r2SCAN+rVV10 run on bare α-Al2O3(0001), top Al atom (originally bonded to 3 O) carrying 1 HCOO (the surface has 1 H on its O atoms), 1.37 nm² cell finished: atoms-in-molecules (AIM) Bader charge of Al = 2.58 e, total ligand charge by Bader partitioning = -0.88 e, outward atomic displacement of Al = 0.64 Å, shortest aluminum–surface bond length = 1.68 Å, Nb(Al–surface), remaining = 3
r2SCAN+rVV10 run on AlF3 in the amorphous phase, top Al atom (originally bonded to 5 F) carrying 3 NMe2 (the surface has 3 F fewer), 1.39 nm² slab cell (remark: one site of one small amorphous model) finished: atoms-in-molecules (AIM) Bader charge of Al = 2.52 e, total ligand charge by Bader partitioning = -2.35 e, outward atomic displacement of Al = 0.73 Å, shortest aluminum–surface bond length = 1.78 Å, Nb(Al–surface), remaining = 1
hybrid DFT (HSE06) run on Al on N's site in a stack of amorphous HfO2 between TiN(001) electrodes, 2.6 Å from the electrode's outer plane at interface 1, at a site bonded to 5 Ti, 8.6×10¹³ per cm² (remark: one site in one model; the defect moves or rebonds away from this site) finished: atoms-in-molecules (AIM) net charge on the aluminum atom = 2.50 e